DFT results

| formula | symmetry | functional | remark | heat of formation [eV per atom] |
|---|---|---|---|---|
| In2SSeTe | Pm | DFT-LDA | doubtful: it includes the strain energy of another functional's geometry | -0.5 |